First-principles data

We ran PBEsol ΔSCF on HSE06 geometries on an O atom (bonded to 3 Al at 1.77 to 1.84 Å; 4.7 Å into the amorphous Al2O3 from the interface) in a stack of amorphous Al2O3 on amorphous In3GaZn2O8 (remark: atoms' shifts narrowly missed their lab check; one small model of the interface) and found that its EB − ⟨EB⟩ for O 1s (average taken inside the amorphous Al2O3) is 0.43 eV, its initial-state contribution to the O 1s core-level shift relative to the mean line inside the amorphous Al2O3 is 0.30 eV and its ΔBE(O 1s) from final-state screening (vs. a-Al2O3 interior average) is 0.13 eV.
We ran HSE06 ΔSCF on an O atom (bonded to 3 Si at 1.77 to 1.89 Å; 2.3 Å from the defect's centre; 1.9 Å into the amorphous SiO2 from the Si0.75Ge0.25/SiO2 interface at the channel's upper face) at a Si dangling bond (backed by one Ge, one O and one Si) with added S (charge +1; at the Si0.75Ge0.25/SiO2 interface at the channel's upper face) in a stack of HfO2/SiO2 on Si0.75Ge0.25(001) pseudomorphically strained to Si (remark: atoms' shifts narrowly missed their lab check; one small model of the interface; the alloy is an ordered stand-in; the defect has rebonded away from its first site) and found that its O 1s CLS vs. the same atom with the defect absent is 1.73 eV.
We ran PBEsol ΔSCF on HSE06 geometries on an O atom (bonded to 1 Ga at 1.92 Å, 2 Zn at 2.09 to 2.12 Å and 1 In at 2.17 Å; 2.8 Å from the defect's centre; 4.4 Å into the amorphous InGaZnO4 from the interface) at an O vacancy (charge 0; 2.2 Å into the amorphous InGaZnO4 from the interface) in a stack of amorphous SiO2 on amorphous InGaZnO4 (remark: atoms' shifts narrowly missed their lab check; one small model of the interface) and found that its O 1s BE shift (reference: mean peak position inside the amorphous InGaZnO4, defect absent) is 0.29 eV, its O 1s ΔBE (initial-state part, ref. mean BE inside a-InGaZnO4 without the defect) is 0.48 eV and its final-state shift ΔEFS(O 1s) vs. the mean line inside a-InGaZnO4 without the defect is -0.19 eV.
We ran r2SCAN ΔSCF on HSE06 geometries on an O atom (bonded to 1 Si at 1.57 Å and 1 Hf at 1.99 Å with an angle of 127°; 2.5 Å from the defect's centre; 0.3 Å into the amorphous HfO2 from the SiO2/HfO2 interface nearest the channel's upper face) at an O vacancy (charge 0; 2.7 Å into the amorphous HfO2 from the SiO2/HfO2 interface nearest the channel's upper face) in a stack of HfO2/SiO2 on Si(001) (remark: atoms' shifts narrowly missed their lab check; one small model of the interface; includes this model's interface dipole) and found that its O 1s CLS vs. the average BE in the interior of the defect-free a-SiO2 layer atop the channel is -1.57 eV.
We ran PBEsol ΔSCF on HSE06 geometries on an O atom (bonded to 1 Si at 1.59 Å and 1 Ga at 1.78 Å with an angle of 123°; 2.8 Å from the defect's centre; 1.5 Å into the amorphous SiO2 from the interface at the N face (000-1) of GaN) at an N dangling bond (backed by three Ga) with S in place of the N (charge 0; 0.4 Å into the GaN from the interface at the N face (000-1) of GaN) in a stack of SiO2 on polar-face GaN (remark: atoms' shifts narrowly missed their lab check; one small model of the interface) and found that its O 1s BE shift (reference: mean peak position inside the amorphous SiO2, defect absent) is -1.38 eV, its O 1s ΔBE (initial-state part, ref. mean BE inside a-SiO2 without the defect) is -0.48 eV and its final-state shift ΔEFS(O 1s) vs. the mean line inside a-SiO2 without the defect is -0.90 eV.
We ran PBEsol ΔSCF on r2SCAN geometries on the (Mg_In + Mg_In) complex in bixbyite In2O3 (charge 0, on the In site with 6 O at 2.13 to 2.23 Å, atom: O with 1 O at 1.52 Å, 1 Mg at 2.06 Å and 2 In at 2.38 to 2.39 Å, 2.1 Å from the defect) (remark: such values missed their lab check; less sure, as charge may have moved towards the hole) and found that its binding-energy shift of the O 1s photoemission peak from its position in the defect-free material is 1.92 eV.
We ran r2SCAN ΔSCF on r2SCAN+rVV10 geometries on an O atom (in CHO2; bonded to C, and to 2 Hf of the surface) of reacted HCOOH (split into CHO2 (on Hf) and H (on N)) on aminated monoclinic HfO2(001) slab with 3.8 NH2 and 3.8 OH per nm², both in bridge sites (surface coverage 0.95 nm⁻²) (remark: not checked against measurements; the surface is metastable, as it has a lower form; other products may be lower) and found that its O 1s XPS chemical shift referenced to the O atom bonded to C in the free HCOOH molecule is -1.72 eV, its O 1s BE shift, initial-state part (reference: O bonded to C in gas-phase HCOOH) is 0.49 eV and its O 1s BE shift due to final-state effects, referenced to O bound to C in HCOOH vapor is -2.21 eV.
We ran LAK ΔSCF on r2SCAN geometries on the O atom (of those within 4 Å) whose 1s level changes most at an O vacancy holding two H (charge 0) in a-InGaO (In:Ga = 1:1) (remark: not checked against measurements; a learned potential made the glass; some sites include a lasting rearrangement of the glass) and found that its O 1s BE shift vs. the defect-free film's O mean (average of 8 sites) is -0.02 eV, its O 1s BE shift vs. the defect-free film's O mean (lowest of 8 sites) is -0.53 eV, its O 1s core-level binding energy shift relative to the O average in the defect-free film (maximum over 8 sites) is 1.03 eV and its 1σ of the O 1s CLS (N = 8 sites) is 0.55 eV.
When an O atom (of a hydroxyl; neighbours Ga at 1.87 Å (which has 4 O), Ga at 2.15 Å (5 O), In at 2.34 Å (6 O); H at 0.995 Å; 1.0 Å from the defect) at interstitial H (charge +1; as a hydroxyl; nearest metals Ga at 2.2 Å, Zn at 2.4 Å, Ga at 2.7 Å, In at 2.8 Å and In at 2.9 Å) in amorphous mixed oxide of indium, gallium and zinc in the atomic proportions 1:4:1 is calculated with LAK ΔSCF on r2SCAN geometries (remark: a learned potential made the glass; without the cell's charged background, about 0.2 eV higher per unit of positive charge), the O 1s core-level shift (CLS) from the mean O binding energy in the pristine film is 1.71 eV.
We ran HSE06 ΔSCF on an O atom (bonded to 3 Al at 1.72 to 1.82 Å; 2.3 Å from the defect's centre; 2.6 Å into the amorphous Al2O3 from the interface) at an O vacancy (charge 0; 4.2 Å into the amorphous Al2O3 from the interface) in a stack of non-crystalline ZrO2 layer over a non-crystalline Al2O3 underlayer (remark: atoms' shifts narrowly missed their lab check; one small model of the interface; includes this model's interface dipole) and found that its O 1s BE shift (reference: mean peak position inside the amorphous ZrO2, defect absent) is 1.00 eV.
When an O atom (neighbours In at 2.08 Å (which has 5 O), In at 2.18 Å (5 O), In at 2.27 Å (4 O), In at 2.35 Å (5 O); 2.91 Å from the defect) at an O vacancy holding two H (charge 0; as two H on metals; the missing O was bonded to 2 In and 1 Ga; nearest metals In at 1.8 Å, In at 2.1 Å, Ga at 2.9 Å, In at 3.2 Å and In at 3.5 Å) in amorphous mixed oxide of indium, gallium and zinc in the atomic proportions 10:1:1 is calculated with r2SCAN ΔSCF (remark: not checked against measurements; a learned potential made the glass), the O 1s core-level shift (CLS) from the mean O binding energy in the pristine film is 0.02 eV.
We ran LAK ΔSCF on r2SCAN geometries on an O atom (neighbours In at 2.10 Å (which has 6 O), In at 2.22 Å (6 O), In at 2.24 Å (6 O), In at 2.30 Å (5 O); 2.74 Å from the defect) at an O vacancy holding one H (charge -1; as H on metal; the missing O was bonded to 4 In; nearest metals In at 1.9 Å, In at 1.9 Å, In at 2.2 Å, In at 2.7 Å and In at 3.9 Å) in amorphous In-Ga-Zn oxide (In:Ga:Zn = 4:1:1) (remark: not checked against measurements; a learned potential made the glass; it may ionize in a larger cell; metals trap two of the electrons, and in HSE06 such forms are almost never as stable as charge +1; without the cell's charged background, about 0.2 eV higher per unit of positive charge) and found that its O 1s core-level shift (CLS) from the mean O binding energy in the pristine film is -0.27 eV.